GW (G0W0 from PBE) gives Al2Ga3InP6 (Pm, No. 6) (+1.5% uniaxial strain along [010]) a computed minimum direct band gap of 2.156 eV.

r2SCAN meta-GGA predicts that MoWO6 (P4mm, No. 99) (+1% biaxial strain in the (001) plane) (remark: doubtful) has a cell parameter along the c axis of 3.974 Å, an average nearest-neighbor distance of 1.821 Å and a min. Mo–1NN distance of 1.710 Å.